First-principles data

DFT (PBEsol) predicts that the Ta-Ir-Cu compound TaIrCu$_4$ (F$\bar{4}$3m, no. 216) has a lowest optical phonon at the zone centre (negative if imaginary) of 96.93 cm⁻¹, an electron-phonon coupling constant λ of 0.122 and an electrons' mean free path at 300 K of 14.26 nm.
HSE06 hybrid DFT gives Ti2MoSn (Cmcm) a formation energy of -0.40 eV per atom.
MACE-MPA-0+D3(BJ) (machine-learned potential) gives Cd$_2$GeN$_4$Si (I$\bar{4}$, no. 82) (remark: without LO-TO splitting) a highest zone-center phonon frequency of 799 cm⁻¹.
DFT (PBEsol) gives the Fe-Co-Ni compound FeCoNi$_2$ (P4/mmm, no. 123) a density of states within about 0.2 eV of the Fermi level of 0.758 states/eV per atom, a mean Fermi velocity of 3.288 10⁵ m/s, a spin polarisation near the Fermi level of -53.86 %, a shear modulus (Hill average) of 115.0 GPa, a Young's modulus (Hill average) of 295.5 GPa and an elastic constant C11 of 305.7 GPa.